Within HSE06 hybrid DFT, InS3Sc (space group #70) is found to have a calculated band gap of 2.36 eV.

Mg3Te4Zn (space group #121) was studied in DD-RSH-CAM with spin-orbit coupling, where its calculated band gap equals 3.32 eV.

Within r2SCAN meta-GGA, Gd7Mo12O48Tm (space group #8) (remark: 4f levels left out) is found to have a calculated band gap of 3.97 eV.

Within HSE06+D3, Sn3S4 (space group C2/m) is found to have a calculated band gap of 0.65 eV.

Cu2Se8Tl2Zr3 (space group #12) was studied in r²SCAN+rVV10, where its calculated band gap equals 0.65 eV.

Within HSE06 hybrid DFT, cadmium pyrophosphate (space group #2) is found to have a calculated band gap of 4.75 eV.

Ba15Ge16Si16V (space group #1) was studied in r2SCAN meta-GGA, where its calculated band gap equals 0.28 eV.

CuIn2AsTe2 (space group I-4m2) was studied in HSE06 hybrid DFT, where its calculated band gap equals 0.57 eV.

Within r²SCAN+rVV10, Ag2CdGeS2Te2 (space group #5) is found to have a calculated band gap of 0.59 eV.

Within DD-RSH-CAM with spin-orbit coupling, BiTa3O9 (space group Pnma) is found to have a calculated band gap of 4.69 eV.

Within HSE06 hybrid DFT, Ca14CdHgO16 (space group #123) is found to have a calculated band gap of 2.78 eV.

Mg2O3Zn (space group #164) was studied in evGW0, where its calculated band gap equals 6.27 eV.